First-principles data

Q: What does rev-vdW-DF2 give for the band of the bend of CH bonded to two C and Hf (the 3rd highest in wavenumber of 4 such; 6 modes per cell) at the reacting site after the step O-H* + Hf(MeCp)2Me(OMe) → O-Hf(MeCp)2Me* + MeOH on α-cristobalite SiO2(101) with 4.9 single silanols per nm² (1.6 nm² cell) (remark: not checked against measurements; the product may have lower forms)?
A: The IR intensity per cell with the field normal to the surface is 17 km/mol.